{"compound": "monoclinic BaAlSiN3", "space_group": "P21", "method": "GW (G₀W₀@HSE06)", "theoretical energy band gap [eV]": 4.48}